Simulation summary

* rhombohedral MgCoFe4O8 [No. 160]: r²SCAN+U √⟨u_c²⟩ of Mg at 298 K 0.063 Å, rms vibrational amplitude of magnesium in a direction perpendicular to c at 298 K 0.074 Å, √⟨u_c²⟩ of Co at 298 K 0.069 Å, rms vibrational amplitude of cobalt in a direction perpendicular to c at 298 K 0.068 Å, √⟨u_c²⟩ of Fe at 298 K 0.069 Å, rms vibrational amplitude of iron in a direction perpendicular to c at 298 K 0.064 Å
* ZnGa2Te3Se [P1], electrons: HSE06 + SOC (S²σ/τ)_max at T = 300 K subject to abs(S) ≥ 100 μV/K 2.2 ×10¹⁰ W/(m K² s), (S²σ/τ)_max at T = 600 K subject to abs(S) ≥ 100 μV/K 24 ×10¹⁰ W/(m K² s)
* triclinic CaCoP2O7 [No. 2], T = 600 K: r²SCAN+U upper cut-off frequency enclosing 50% of the integrated spectral thermal conductivity κ(ω) 97 1/cm, upper cut-off frequency enclosing 90% of the integrated spectral thermal conductivity κ(ω) 942 1/cm
* cheremnykhite (Pb3Zn3V2TeO14): r²SCAN frequency-pressure slope of the highest phonon mode -0.1 cm-1/GPa, mode Grüneisen parameter γ(ω_max) 0.00, minimum of −∂ln ω_i/∂ln V over modes with ω_i ≥ 50 cm-1 -2.2, bulk modulus 66 GPa
* monoclinic Cr3Se3S [No. 8], T = 600 K: r²SCAN size of cubic forces relative to harmonic forces in per cent for classical thermal motion 25, % of heat-carrying phonon scattering from 4ph processes 8, percentage contribution of tunneling to thermal conductivity 7
* trigonal CaZn2P2 [No. 164]: r²SCAN + SOC (remark: The undoped crystal's own electrons and holes change the coefficient by 10 μV/K or more up to 10¹⁸ per cm³ at 900 K, and the second set's often at heavier doping and lower temperature too. Those values hang on the gap, and on giving electrons and holes the same relaxation time. r2SCAN usually makes a gap too narrow. HSE06 gives these bands a gap of 1.51 eV) intrinsic thermopower at 600 K with a scattering rate proportional to the density of states 266 uV/K, intrinsic thermopower at 900 K with a scattering rate proportional to the density of states 142 uV/K
* X2-Sc2SiO5 [C2/c], at 300 K: r²SCAN intragrain lattice thermal conductivity along a for a grain size of 100 nm 3.2 W/(m·K), lattice thermal conductivity κ_L of an individual 100 nm crystallite along the b axis 2.8 W/(m·K), lattice thermal conductivity κ_L of an individual 100 nm crystallite along the c axis 2.8 W/(m·K)
* trigonal Hg2ZnS3 [No. 156], electrons as charge carriers: HSE06 + SOC Seebeck coefficient (1e+18 cm⁻³ doping, 900 K) -361 uV/K, Seebeck coefficient (1e+19 cm⁻³ doping, 900 K) -181 uV/K, Seebeck coefficient (1e+20 cm⁻³ doping, 900 K) -64 uV/K
* monoclinic AsS2 [No. 4], mobile holes (h⁺): r²SCAN + SOC Seebeck coefficient (1e+18 cm⁻³ doping, 900 K) 685 uV/K, Seebeck coefficient (1e+19 cm⁻³ doping, 900 K) 488 uV/K, Seebeck coefficient (1e+20 cm⁻³ doping, 900 K) 294 uV/K, Seebeck coefficient (1e+21 cm⁻³ doping, 900 K) 119 uV/K
* orthorhombic La4N2S3 [No. 58]: r²SCAN + SOC 900 K conductivity-to-relaxation-time ratio (undoped) 0.0012 ×10¹⁸ per Ω m s
* orthorhombic SrZn2O3 [No. 71], T = 300 K: r²SCAN intragrain lattice thermal conductivity along a for a grain size of 100 nm 3.8 W/(m·K), lattice thermal conductivity κ_L of an individual 100 nm crystallite along the b axis 3.7 W/(m·K), lattice thermal conductivity κ_L of an individual 100 nm crystallite along the c axis 2.9 W/(m·K)
* tetragonal Ag4ZrSe4 [No. 121], electrons as charge carriers: r²SCAN + SOC Seebeck coefficient (1e+18 cm⁻³ doping, 300 K) -360 uV/K, Seebeck coefficient (1e+19 cm⁻³ doping, 300 K) -174 uV/K, Seebeck coefficient (1e+20 cm⁻³ doping, 300 K) -51 uV/K
* monoclinic CsNbO3 [No. 14]: r²SCAN (remark: without LO-TO splitting) maximum zone-center phonon frequency (no LO-TO splitting) 873 1/cm
* trigonal SrZnCoF6 [No. 163]: r²SCAN+U maximum phonon frequency 466 1/cm, maximum longitudinal phonon frequency at the Gamma point 465 1/cm, phonon band center 240 1/cm, θ_D (from mean phonon frequency) 461 K, max. phononic bandgap width 10 1/cm, vibrational zero-point energy 44.7 meV per atom
* rhombohedral MnTi2GeO6 [No. 146]: r²SCAN+U and HSE06 highest polar longitudinal optical phonon frequency 736 1/cm
* orthorhombic SrSc2Te4 [No. 62]: r²SCAN and r²SCAN+rVV10 static dielectric constant 18.8
* rhombohedral Al6Ge5 [No. 167], T = 600 K: r²SCAN phonon thermal conductivity 3.0 W/(m·K), κ_lat without phonon-isotope scattering 3.1 W/(m·K), phonon thermal conductivity for a grain size of 100 nm 1.8 W/(m·K), phonon thermal diffusivity 1.5 mm²/s, heat capacity at constant volume (C_v) 2.01 MJ/(m³ K), heat-capacity-weighted anharmonic linewidth-to-frequency ratio in percent 4.3
* monoclinic CrP2O8 [No. 15], T = 600 K: r²SCAN intragrain lattice thermal conductivity along a for a grain size of 100 nm 3.8 W/(m·K), lattice thermal conductivity κ_L of an individual 100 nm crystallite along the b axis 2.7 W/(m·K), lattice thermal conductivity κ_L of an individual 100 nm crystallite along the c axis 1.8 W/(m·K)
* YSi3N5 [P212121], holes: r²SCAN + SOC (remark: The holes are so heavy that they may hop rather than move in bands, which the calculation assumes) Seebeck coefficient (1e+18 cm⁻³ doping, 900 K) 813 uV/K, Seebeck coefficient (1e+19 cm⁻³ doping, 900 K) 614 uV/K, Seebeck coefficient (1e+20 cm⁻³ doping, 900 K) 416 uV/K, Seebeck coefficient (1e+21 cm⁻³ doping, 900 K) 217 uV/K
* tetragonal BaAu2Se2 [No. 141], electrons as charge carriers: r²SCAN + SOC (PF/τ)_max (300 K) 6.3 ×10¹⁰ W/(m K² s), (PF/τ)_max (600 K) 17 ×10¹⁰ W/(m K² s), (PF/τ)_max (900 K) 32 ×10¹⁰ W/(m K² s)
* Cu2InAlSe2S2 [C2]: r²SCAN + SOC (remark: The undoped crystal's own electrons and holes change the coefficient by 10 μV/K or more up to 10¹⁸ per cm³ at 900 K, and the second set's often at heavier doping and lower temperature too. Those values hang on the gap, and on giving electrons and holes the same relaxation time. r2SCAN usually makes a gap too narrow. HSE06 gives these bands a gap of 1.71 eV) S (undoped, highest-σ direction, 600 K) -590 uV/K, S (undoped, highest-σ direction, 900 K) -393 uV/K, Seebeck coefficient S of the undoped material at 600 K along the axis of second-highest conductivity -600 uV/K, Seebeck coefficient S of the undoped material at 900 K along the axis of second-highest conductivity -401 uV/K, intrinsic thermopower along the third most conductive direction at 600 K -547 uV/K, intrinsic thermopower along the third most conductive direction at 900 K -366 uV/K
* cubic PuSn3 [No. 221]: r²SCAN differential Raman cross section per unit volume of the strongest line 0 ×10⁻⁹ per cm per sr, summed Raman efficiency ΣS_i (all peaks) 0 ×10⁻⁹ per cm per sr
* monoclinic Ca11Mn2N10 [No. 8]: r²SCAN and HSE06 elastic stiffness constant C44 22.0 GPa, elastic stiffness constant C55 20.7 GPa, elastic stiffness constant C66 29.3 GPa, elastic stiffness constant C15 -8.1 GPa, elastic stiffness constant C25 -4.8 GPa, elastic stiffness constant C35 -3.8 GPa
* Zr2N2S [P63/mmc]: r²SCAN √⟨u_c²⟩ of Zr at 298 K 0.059 Å, rms vibrational amplitude of zirconium in a direction perpendicular to c at 298 K 0.056 Å, √⟨u_c²⟩ of N at 298 K 0.067 Å, rms vibrational amplitude of nitrogen in a direction perpendicular to c at 298 K 0.066 Å, √⟨u_c²⟩ of S at 298 K 0.069 Å, rms vibrational amplitude of sulfur in a direction perpendicular to c at 298 K 0.070 Å